Computed values

r2SCAN meta-GGA run on RuYO3 (Pnma), +2.4% biaxial strain in the (010) plane (remark: without LO-TO splitting) finished: highest zone-center phonon = 625 cm-1
HSE06 hybrid DFT run on NbZr (P4/nmm) finished: density of states within about 0.2 eV of the Fermi level = 1.091 states/eV per atom, mean Fermi velocity = 4.333 10⁵ m/s
HSE06 hybrid DFT run on B1 indium nitride, +1% uniaxial strain along [111], other dimensions held finished: computed smallest direct gap = 1.795 eV, energy relative to the unstrained cell = 1.455 meV/atom, uniaxial stress, positive in tension = 3.716 GPa [experiment: unstrained InN (P63mc): band gap = 0.7 eV (approximate)]
DFT (PBEsol) run on IrMnSrP2 (I-4m2) finished: bulk modulus = 95 GPa
r2SCAN meta-GGA run on Cs3KLi4O4 (P1) (remark: without LO-TO splitting) finished: highest zone-center phonon = 831 cm-1
r²SCAN+D3(BJ)-ATM run on BiAgFr2Br2Cl4 (I4/mmm) finished: static dielectric constant = 10.7
r2SCAN meta-GGA run on ZnMg3Se2Te2 (Amm2) finished: volume = 28.8 Å³/atom
r2SCAN meta-GGA run on PbKCsF6 (P3m1), -2% biaxial strain in the (0001) plane finished: energy relative to the unstrained cell = 2.201 meV/atom, mean in-plane stress, positive in tension = -0.992 GPa
r2SCAN meta-GGA run on SnPb2Se2Te (P-3m1) finished: volume = 30.4 Å³/atom
r2SCAN meta-GGA run on chromium tetraphosphide (CrP4) (Immm) (remark: doubtful: it relaxed to a cell whose proportions differ from the given one's by over 8%) finished: formation energy = 0.06 eV/atom
HSE06 hybrid DFT run on RbCdBiI6 (P312), at 4.5 GPa finished: computed smallest direct gap = 3.309 eV
r2SCAN meta-GGA run on AuCaSrAs (F-43m) finished: hole mass (harmonic mean over directions) = 0.147 m_e, shear modulus (Hill average) = 27.11 GPa, Young's modulus (Hill average) = 69.06 GPa, elastic constant C11 = 115.1 GPa, elastic constant C12 = 18.85 GPa